Computed values

Within r2SCAN, hexagonal CaRe9Ru50 (space group P-62m) is found to have a calculated density of 13.59 g/cm³, an energy above the lowest-energy combination of other phases of 49 meV atom⁻¹, an atomization energy per atom of 6.42 eV per atom and a DOS(E_F) of 0.64 per eV per atom.